DFT results

Within r2SCAN, SrAg2V4O12 (P4/nbm) is found to have an electron effective mass of 11.00 m0.
Within r2SCAN+rVV10, C₉H₉ClCuN₅ (P1̄, #2) is found to have an electron effective mass of 3.10 m0.
Within r2SCAN+rVV10 shifted to the HSE06 gap, AsKSn (P6₃mc, #186) is found to have a RI (long-wavelength limit) of 3.03, an ε∞ of 9.19, an optical constant n at 589 nm of 3.70, an optical birefringence (λ → ∞) of 0.381, an optical anisotropy Δn (589 nm) of 1.036 and a direct-transition absorption onset at α = 1 × 10⁴ cm⁻¹ of 1.30 eV.
CdF₆LiNa₂ (P2₁/c, #14) was studied in r2SCAN, where its Js equals 0.096 T.